Simulation summary

We ran r2SCAN on RhPdP (F-43m, #216) and found that its real dielectric function ε1(633 nm) is -5.0 and its Im(ε) at 633 nm is 19.
We ran r2SCAN on Ni2Zn3In (P6/mmm, #191) and found that its V/N is 14.2 Å^3/atom.
When MgNi2PdN (P4/mmm, #123) is calculated with r2SCAN, the imaginary part of the interband dielectric function at 3 eV is 13 and the imaginary part of the interband dielectric function at 5 eV is 6.3.
When Ca7Sb3N2 (Cmmm, #65) is calculated with r2SCAN, the absorption cross section per particle volume (C_abs/V) for a small sphere immersed in water, 400 to 700 nm is 6.3 μm²/μm³ and the absorption cross section per particle volume (C_abs/V) for a small sphere immersed in water, 700 to 1350 nm is 6.4 μm²/μm³.
We ran r2SCAN+rVV10 on BaBi2Se4 (Cmcm, #63) and found that its electron DOS effective mass is 0.27 m_0, its conduction band effective density of states Nc at 300 K is 3.6e+18 cm^-3, its spacing of the two lowest CBs is 0.14 eV, its effective hole mass is 0.79 m_0, its density-of-states mass md* for holes is 1.3 m_0 and its effective density of states in the valence band at 300 K is 3.9e+19 cm^-3.
We ran r2SCAN on TaPdAl2 (P4/mmm, #123) and found that its mean Bader effective charge QB of Ta is -0.28 e, its mean Bader effective charge QB of Pd is -1.80 e and its mean Bader effective charge QB of Al is 1.04 e.
We ran r2SCAN on YVMnSi2 (I-4m2, #119) and found that its lightness (L*) is 76, its CIELAB a* (+ red, − green) is 0.00, its b* value is 5 and its chroma (C*ab) is 5.
When HgGaAlSe4 (I-4, #82) is calculated with r2SCAN+rVV10, the basal-plane hole effective mass is 1.1 m_0 and the c-axis hole effective mass is 0.96 m_0.
When ScCrAl5 (P4/mmm, #123) is calculated with r2SCAN, the number of 3d electrons per scandium atom in filled states is 2.1, the EF-referenced center of mass of the occupied Sc 3d partial DOS is -2.16 eV, the number of 3d electrons per chromium atom in filled states is 5.3, the EF-referenced center of mass of the occupied Cr 3d partial DOS is -2.18 eV, the number of 3p electrons per aluminum atom in filled states is 2.2 and the EF-referenced center of mass of the occupied Al 3p partial DOS is -3.39 eV.
When Ni3Cr10O18 (P-3) is calculated with r2SCAN+U, the average electron effective mass is 14.00 m_0.
We ran r2SCAN on Ti2V2C3 (C2/m, #12) and found that its number of 3d electrons per titanium atom in filled states is 2.8, its EF-referenced center of mass of the occupied Ti 3d partial DOS is -2.99 eV, its number of 3d electrons per vanadium atom in filled states is 3.8, its EF-referenced center of mass of the occupied V 3d partial DOS is -2.78 eV, its number of 2p electrons per carbon atom in filled states is 3.3 and its EF-referenced center of mass of the occupied C 2p partial DOS is -3.96 eV.
When Ba2Pd6SiSb (R-3m, #166) is calculated with r2SCAN, the ΔHf is -0.69 eV/atom.
We ran r2SCAN on ordered K0.5Li0.5BeAs (P-3m1, #164) and found that its highest NQR transition frequency for As is 14.9 MHz.
When Ti4Sn2N (Pbam, #55) is calculated with r2SCAN, the real dielectric function ε1(633 nm) is 1.8 and the Im(ε) at 633 nm is 19.
We ran r2SCAN on D03 Fe3Al and found that its reflectivity for light of wavelength 450 nm is 50 %, its reflectivity for light of wavelength 550 nm is 60 %, its reflectivity for light of wavelength 633 nm is 57 % and its reflectivity for light of wavelength 650 nm is 58 %.
When DyOsB2 (Pnma) is calculated with r2SCAN, the 11 component of the elastic stiffness tensor in Voigt notation is 376 GPa, the 12 component of the elastic stiffness tensor in Voigt notation is 93.4 GPa, the 13 component of the elastic stiffness tensor in Voigt notation is 140 GPa, the 22 component of the elastic stiffness tensor in Voigt notation is 432 GPa, the 23 component of the elastic stiffness tensor in Voigt notation is 160 GPa and the 33 component of the elastic stiffness tensor in Voigt notation is 386 GPa.